DFT results

Calculations on Cd6S3TeSe2(10-10) (No. 157) (film thickness 13.0 Å) with GGA-PBE yield a CBM depth below vacuum of 4.41 eV.